Simulation summary

According to TPSS, Ba2TiTaO6 in P4/mmm, No. 123 has a density of states within about 0.2 eV of the Fermi energy of 0.224 states/eV per atom.
According to r2SCAN meta-GGA, CaIn in Pm-3m (+2% uniaxial strain along [111], other dimensions held) has a density of states within about 0.2 eV of the Fermi energy of 0.450 states/eV per atom, a mean Fermi velocity ⟨vF⟩ of 9.594 10⁵ m/s, a ΔE vs. the undeformed cell of 2.760 meV per atom and a longitudinal stress in uniaxial tension (+) or compression (−) of 1.602 GPa.
According to WC, β′-AgZn in Pm-3m (-2.25% biaxial strain in the (001) plane) has a density of states within about 0.2 eV of the Fermi energy of 0.241 states/eV per atom, a mean Fermi velocity ⟨vF⟩ of 14.72 10⁵ m/s and a ⟨σ∥⟩ (tension positive) of -0.795 GPa.
According to DFT (PBEsol), TaNbC2 in P-3m1 has a density of states within about 0.2 eV of the Fermi energy of 0.458 states/eV per atom and a mean Fermi velocity ⟨vF⟩ of 4.257 10⁵ m/s.
According to DFT (PBE), ZrPtSi2 in Pmc21 has a density of states within about 0.2 eV of the Fermi energy of 0.514 states/eV per atom.
According to DFT-LDA, TeMoO6 in Pmm2, No. 25 (at 6 GPa) (remark: doubtful) has a density of states within about 0.2 eV of the Fermi energy of 0.123 states/eV per atom.
According to DFT (PBEsol), ordered Hf0.5Ti0.5Ge in Amm2, No. 38 (+1.5% shear strain between [001] and [100]) has a density of states within about 0.2 eV of the Fermi energy of 0.455 states/eV per atom, a mean Fermi velocity ⟨vF⟩ of 3.996 10⁵ m/s, a ΔE vs. the undeformed cell of 0.164 meV per atom and a τ of 0.216 GPa.
According to r2SCAN meta-GGA, NbOS in Cmmm (at 3 GPa) has a density of states within about 0.2 eV of the Fermi energy of 0.469 states/eV per atom.
According to optB88-vdW, Fe7Ni in Cmmm, No. 65 has a density of states within about 0.2 eV of the Fermi energy of 0.991 states/eV per atom, a spin polarization around the Fermi energy of 13.61 % and a maximum spin magnetic moment on a single atom of 2.467 μB.
According to DFT (PBEsol), SiC in P-6m2, No. 187 has a density of states within about 0.2 eV of the Fermi energy of 0.284 states/eV per atom, a mean Fermi velocity ⟨vF⟩ of 10.83 10⁵ m/s and an energy difference ΔE with respect to the P3m1 phase of 700.2 meV per atom.
At the r2SCAN meta-GGA level, HfNb3N4 in R-3m, No. 166 (at 8 GPa) shows a density of states within about 0.2 eV of the Fermi energy of 0.369 states/eV per atom.
According to SCAN, In2B2P3As in Pmm2, No. 25 has a density of states within about 0.2 eV of the Fermi energy of 0.040 states/eV per atom.